Computed values

DFT-PBE gives Ho2Ir5B2 (space group R-3m) (remark: 4f moments left out) a net moment of 0.00 μB per atom.
DFT-r2SCAN predicts that Ni<sub>6</sub>Ga<sub>2</sub>Al<sub>5</sub> (space group P4/mmm, no. 123) has a calculated band gap of 0.00 eV.
r²SCAN+U predicts that Rb<sub>2</sub>FeCl<sub>4</sub> (space group I4/mmm, no. 139) has a net moment of 0.00 μB per atom.
DFT-r2SCAN gives TiVP<sub>2</sub> (space group Pnnm, no. 58) a volume of 15.1 Å³ per atom.
r²SCAN+rVV10 gives Mg5(OH)10·18H2O (space group P1) a net moment of 0.00 μB per atom.
DFT-HSE06 predicts that LiScS<sub>2</sub> (space group R-3m, no. 166) has a net moment of 0.00 μB per atom.
DFT-HSE06 predicts that Ba(BF4)2 (space group C2/m) has a calculated band gap of 10.42 eV.
r²SCAN+rVV10 predicts that RbWMo<sub>2</sub>S<sub>3</sub> (space group P2<sub>1</sub>/m, no. 11) has an energy of formation of -0.87 eV per atom.
r²SCAN+U predicts that Cr<sub>2</sub>VO<sub>5</sub> (space group C2/c, no. 15) has a largest atomic moment of 2.34 μB, a magnetisation of 0.00 T and a lead of parallel spins over the best other order of -7.8 meV per magnetic atom.
DFT-r2SCAN gives KMnFeAs2 (space group I-4m2) a density of 4.37 g/cm³, a cohesive energy of 3.41 eV/atom and a states at Fermi level of 0.15 per eV per atom.
DFT-HSE06 predicts that Cs<sub>5</sub>V<sub>2</sub>As<sub>4</sub> (space group I222, no. 23) has a calculated least direct gap of 1.07 eV.
r²SCANh gives Cu2ZnTiS4 (space group I-4) an energy of formation of -0.95 eV per atom.
DFT-r2SCAN predicts that Rb3Cu4F12 (space group I4mm) has a density of 4.70 g/cm³, an energy above competing phases of 96 meV/atom, a cohesive energy of 3.65 eV/atom and a states at Fermi level of 0.10 per eV per atom.
DFT-r2SCAN predicts that LiIn5Se8 (space group P-42m) has an energy of formation of -0.79 eV per atom.
DFT-r2SCAN predicts that KAg<sub>4</sub>Br<sub>5</sub> (space group I-4, no. 82) has a volume of 33.2 Å³ per atom.
DFT-r2SCAN gives ErFe4P2 (erbium iron phosphide) (space group P4_2/mnm) (remark: 4f moments left out) a net moment of 1.46 μB per atom.